{"compound": "H interstitial in 1:1:1 (In:Sn:Zn) amorphous In-Sn-Zn oxide", "method": "HISS", "remark": "a learned potential made the glass; not checked against measurements; some of its traps are shallow in r2SCAN, and may ionise in a larger cell", "site-to-site standard deviation of the energy difference between the OH configuration with two adjacent trapped electrons and the hydride configuration (q = -1) [eV]": 0.87}